Calculated properties

Crystal	Symmetry	Case	Functional	Remark	Result
gold	Fm-3m	cleavage on the (100) plane, bulk interplanar distance at the cut d = 2.06 Å	DFT (r2SCAN)	not checked against measurements	relaxed work of separation (both faces together, in the 1×1 cell) 2.10 J/m²; rigid work of separation (both faces together, unrelaxed) 2.11 J/m²; peak traction (in rigid separation) 14.7 GPa; opening at the peak traction 0.53 Å; rigid work of separation per broken bond 0.28 eV
Lu5Pb3	P63/mcm	r2SCAN structure	HSE06 + Boltzmann transport with a constant mean free path	the same calculation in r2SCAN missed its lab check	apparent carrier density from the size of the mean Hall coefficient at 295 K 0.933 ×10²² cm⁻³; Hall mobility at 295 K per nm of mean free path 1.61 cm²/(V s)